Within GW (G₀W₀@PBE), ordered Sc0.25In0.25Al0.5N in P4mm is found to have a computed band gap of 1.87 eV.

GaInBP3 in P3m1 was studied in GGA-PBEsol, where its computed band gap equals 0.22 eV.

YScIn2N4 in R3m was studied in HSE, where its computed band gap equals 2.19 eV.

CaCu5-type YCu5 in P6/mmm was studied in LDA, where its computed band gap equals 0.00 eV.

Within HSE06@PBE, KSnP in P63mc is found to have a computed band gap of 1.49 eV.

Within PBE+D3(BJ), zinc-blende CdS in F-43m is found to have a computed band gap of 1.33 eV. When it is measured, the band gap is 2.42 eV (sphalerite, 298 K).

Within PW91, TiTaRu2 in P4/mmm is found to have a computed band gap of 0.00 eV.

Within r²SCAN, ordered Ta0.5Nb0.5Mo in Cmm2 is found to have a computed band gap of 0.00 eV.